Simulation summary

C on O's site next to Si on Hf's site in HfO2 in Pca21 (charge -1, spin 1/2, on the O site with 4 Hf at a mean 2.18 Å, about C1 symmetry, nucleus: C with 1 Si at 1.86 Å and 3 Hf at 2.32 to 2.42 Å, part of the defect and with the most spin) was studied in HSE06 (remark: this charge is never the stable one; the electron may be partly the host's own), where its A_iso(¹³C) equals 57.1 MHz, its dipolar part of the ¹³C hyperfine interaction, (A∥ − A_iso)/2 equals 61.3 MHz, its integrated spin magnetization in the atom's Voronoi volume equals 0.710 electrons, its Ns↑ − Ns↓ in the atom's PAW sphere equals 0.020 electrons and its p contribution to the site's PAW-sphere spin magnetisation equals 0.351 electrons.

Within PBEsol, the band of the Ir-O stretch of O bonded to Ir and Mo (one mode per cell) at the reacting site after the step MoOCl4 → MoOCl3* + Cl* on Ir(111) (clean) (1.0 nm² cell) (remark: such values missed their lab check in r2SCAN+rVV10; the product may have lower forms) is found to have a vibrational frequency in the harmonic approximation of 425 cm^-1.